Simulation summary

Task: estimate the r²SCAN+rVV10//rev-vdW-DF2 result for N₂H₄* decomposition to NH₂NH* + H* over Ru(0001) in the presence of coadsorbed ethylcyclopentadienyl (EtCp) at 1.3 nm⁻² (1.59 nm² cell) (remark: not checked against measurements).
Answer: reaction energy (each species adsorbed separately) -0.84 eV

Task: estimate the r²SCAN result for Cl substituting for Cu at the coincidence interface of Al-terminated θ-CuAl2(001) with O-terminated α-quartz SiO2(0001) (substituting for Cu 0.8 Å from the interface plane, one solute atom per 1.08 nm², matched at 3:5 surface cells, rotated by 15°, SiO2 strained by 3.5% and -0.4%) (remark: not checked against measurements; an idealized interface, with no sites tried inside the SiO2; the partner has distorted; a lower structure may exist; the solute relaxes over 1 Å off that site).
Answer: segregation energy from a substitutional site in bulk CuAl2 (negative if bound) -2.82 eV

Task: estimate the DD-PBE0 result for a peroxide O-O bond arising from self-trapping of holes (net charge +2) in amorphous In-Ga-Zn-O with [In]:[Ga]:[Zn] = 10:1:1 (on atoms within a few Å of an O site at the top of the valence band, originally bonded to Zn at 2.08 Å, In at 2.10 Å, In at 2.11 Å, In at 2.21 Å) (remark: a learned potential made the glass; not checked against measurements, and a related check on crystals missed; one site in one model).
Answer: transition level below conduction band (+2/0) 1.61 eV and transition level above valence band (+2/0) 1.15 eV

Q: What does r²SCAN+rVV10 give for wurtzite ZnO with In on 12.5% of the cation sites and compensating vacancies on 6.25% of the cation sites (stress-free, one quasi-random Zn39In6O48 cell) (remark: this method missed its lab check)?
A: The optical permittivity perpendicular to c is 4.46 and the optical permittivity along c is 4.51.

Task: estimate the ωB97M-V//r²SCAN+rVV10 result for the reaction Mo(PhEt)2 → Mo(PhEt)* + PhEt (Mo(PhEt)2 = bis(ethylbenzene)molybdenum) on methylated amorphous SiO2 (a model of SiOCH), with 2.8 Si-CH3 and 1.4 OH per nm² (1.45 nm² cell) (remark: not checked against measurements; one patch of a glass that a learned potential made; the slab may have a lower form).
Answer: reaction energy (from the separated reactants to the adsorbed products) 1.36 eV, reaction energy (from the separated reactants to the separated products) 2.18 eV and desorption energy of the gaseous product 0.82 eV

Q: What does HSE06 on r²SCAN+rVV10 geometries give for oxygen-deficient, aluminum-doped HfO₂ in the polar Pca21 structure (compensating vacancies on 3.12% of O sites, dopants on 12.5% of cation sites and filling adjacent cation layers one by one along the c axis) (stress-free, Hf28Al4O62 cell) (remark: not checked against measurements)?
A: The computed band gap (counting any defect levels) is 5.61 eV.

Q: What does PBE0-D3(BJ) give for the gas-phase reaction WCl5 + NH3 → WCl4(NH2) + HCl (remark: spin-orbit coupling is treated only roughly)?
A: The magnitude of the transition state's imaginary frequency is 302 cm-1, the N-H distance in the transition state (breaking bond) is 1.602 Å, the W-Cl distance in the transition state (breaking bond) is 2.908 Å, the Cl-H distance in the transition state (forming bond) is 1.374 Å and the W-N distance in the transition state (forming bond) is 1.994 Å.

Q: What does CCSD(T)//ωB97X-D3(BJ) give for the gas-phase ion-pair formation e⁻ + C2HF3 → CF2=CH⁺ + F⁻ + e⁻ (parent molecule: trifluoroethylene) (remark: not checked against measurements; a ground state's spin is unsure)?
A: The thermochemical threshold energy at 0 K is 12.08 eV.

Task: estimate the r²SCAN+rVV10//rev-vdW-DF2 result for atomic fluorine adsorbed on the Si-terminated (112) surface of tetragonal MoSi₂ with 16.9 preadsorbed silicon atoms per nm² (1.24 nm² cell) (remark: the same calculation in rev-vdW-DF2 missed its lab check on clean surfaces; the surface itself rearranges; the layer rearranges into a lower form than its reference; the layer has a lower arrangement that the search missed).
Answer: adsorption energy (negative if bound) -5.62 eV and change in adsorption energy from the clean surface (positive if weaker) -0.07 eV

Q: What does HSE06 on r²SCAN+rVV10 geometries give for cubic rocksalt (B1) Al₀.₇₅Sc₀.₂₅N doped with silicon on 18.8% of the cation sites, charge-balanced by vacancies on 6.25% of the cation sites (stress-free, one quasi-random Al24Sc12Si9N48 cell) (remark: the same calculation in r2SCAN+rVV10 missed its lab check)?
A: The energy relative to the wurtzite phase is 219.2 meV per formula unit.

Q: What does B3LYP-D4/C-PCM give for the first intermediate in the aqueous cleavage of the Si-O bond of Si(CH2SiH3)(OH)2-OSiH3 (a cluster model of a low-k film or a silane's monolayer) by HF2⁻ (3 further explicit waters, etchant at 1 mol/L, associative path; at this point: adduct)?
A: The Si-O distance (bond to the leaving group) is 1.668 Å, the Si-F distance (new bond) is 1.733 Å and the angle between the new bond and the bond to the leaving group is 92 degrees.

Task: estimate the rev-vdW-DF2//r²SCAN+rVV10 result for the reaction HF(g) → HF(surface, split or whole) on rearranged form of amorphous Al2O3 with F, after adsorbing 3.6 HF per nm² (1.11 nm² cell) (remark: not checked against measurements; a rebuilt layer, which a real surface needn't reach; one patch of a glass that a learned potential made).
Answer: mean reaction energy (from zero up to this coverage) -1.26 eV and mean reaction energy (from 1.8 per nm² up to this coverage) -1.09 eV